| Crystal | Space group | Case | Theory | Remark | Result |
|---|---|---|---|---|---|
| (010)-oriented Cd₂STe surface | No. 26 | 7.5 Å film | HISS+SOC | - | calculated Eg 2.0 eV |
| (11-20)-oriented RhCoPt₂ surface | No. 166 | 8.1 Å film | DFT-r2SCAN | doubtful | surface energy per unit area 2.2 J/m^2 |
| MnRu₅ | No. 10 | - | DFT-PBEsol | - | density of states within about 0.4 eV of the Fermi energy 1.113 states/eV per atom; near-EF spin polarization 1.12 %; maximum local spin moment 1.618 μ_B |
| TiRhPdGa | No. 119 | indium-for-gallium substitution, 1 in 8 | HSE12s | - | density of states within about 0.4 eV of the Fermi energy 0.236 states/eV per atom |
| YAgIn₅ | No. 123 | zinc-for-indium substitution (12-fold site), 1 in 20 | DFT-HSE06 | - | substitution energy E_sub 0.1 eV |
| (010)-oriented Cs₂ZnSi surface | No. 63 | 15.5 Å film | DFT-r2SCAN | - | mean distance to the closest neighbouring atom 2.977 Å; distance between the top and bottom atomic planes of the slab 15.75 Å; shortest interatomic contact 2.314 Å |
| Ru₂Co₄Cu | No. 156 | aluminum-for-cobalt substitution (site 6 of 8), 12.5% Al | DFT-HSE06 | doubtful: the cell isn't fully relaxed | density of states within about 0.4 eV of the Fermi energy 0.381 states/eV per atom; near-EF spin polarization -6.54 %; total spin magnetic moment of the cell 13.94 μ_B; maximum local spin moment 2.208 μ_B |
| (100)-oriented Sc₂Co₂Si surface | No. 71 | 7.5 Å film | TM | doubtful: it includes the strain energy of another functional's geometry | surface energy per unit area 2.2 J/m^2 |
| Mg₂Au₂Ag | No. 127 | lithium-for-silver substitution, 1 in 8 | DFT-r2SCAN | - | density of states within about 0.4 eV of the Fermi energy 0.294 states/eV per atom |
| Hf₂PtS₄Se₂ | No. 156 | neutral platinum on the hafnium site (next to 6 S), 36-atom cell, from the pure elements | r2SCAN+D3(BJ) | - | energy of formation 5.1 eV |
| Na₃Ba₃SbBi₂ | No. 157 | neutral oxygen in an interstitial position, 27-atom cell | DFT-PBEsol | - | calculated widest DOS gap near the Fermi level EF 0.470 eV; calculated energy of the lowest unoccupied state relative to the highest occupied state 0.470 eV |
| Ni₂AlP | No. 14 | - | DFT-PBEsol | - | compression modulus 167 GPa |